Computed values

Sc4Zr [C2/m], Ti substituting for Sc, 1 in 24 / HSE06 / D(E) averaged from about 0.4 eV below to about 0.4 eV above EF: 1.082 states/eV per atom